DFT results

| compound | symmetry | system | method | remark | result |
|---|---|---|---|---|---|
| ScTiN$_2$ | P4/mmm | under 5 GPa pressure | r2SCAN | - | volume change -1.915 % |
| MgGe$_2$O$_5$ | Cmcm | - | LAK | doubtful: it includes the strain energy of another functional's geometry | formation energy from the elements -2.13 eV atom⁻¹ |
| ordered Ta$_{0.5}$Nb$_{0.5}$Si$_{0.5}$Ge$_{0.5}$ | Pmm2 | - | PET-OMAD-S (machine-learned potential) | - | V/N 16.1 Å^3/atom |
| Cd7HgSe8 | Cm | - | PBEsol+D3 | - | m$_h$* (harmonic average over directions) 0.153 m_e |